According to ωB97M-V/SMD//B3LYP-D4, the aqueous oxidation of the Si-H bond of SiH2(GeH3)-H (a SiGe cluster model) by H2O2 with F⁻ (multi-step oxidation pathway, 3 extra explicit waters, 1 mol L⁻¹ pre-associated etchant) (remark: this method missed its lab check) has a contribution of the gas-phase electronic energy to Δ‡G at T = 25 °C of 27.0 kJ mol⁻¹, a ΔΔG‡_solv (continuum model, 25 °C) of 66.3 kJ mol⁻¹, a ΔZPE‡ at 25 °C of -8.0 kJ mol⁻¹, a thermal enthalpy correction to ΔG‡ (excluding ZPE) at 25 °C of 1.1 kJ mol⁻¹ and an entropy correction (-TΔS) to the Gibbs activation energy at 25 °C of 44.1 kJ mol⁻¹.
At the ωB97M-V/SMD//B3LYP-D4 level, the aqueous cleavage of the Si-N bond of Si(OH)3-NH2 (a cluster model of silicon nitride) by HF2⁻ (no further explicit waters, etchant at 1 mol/L, associative path) (remark: this method missed its lab check; with so few waters the barrier may be far off; ωB97M-V's Si-N barriers are far below those from measured etch rates) shows a contribution of the gas-phase electronic energy to Δ‡G at T = 25 °C of 37.5 kJ mol⁻¹, a ΔΔG‡_solv (continuum model, 25 °C) of 1.0 kJ mol⁻¹, a ΔZPE‡ at 25 °C of 6.3 kJ mol⁻¹, a thermal enthalpy correction to ΔG‡ (excluding ZPE) at 25 °C of -1.4 kJ mol⁻¹ and an entropy correction (-TΔS) to the Gibbs activation energy at 25 °C of 5.0 kJ mol⁻¹.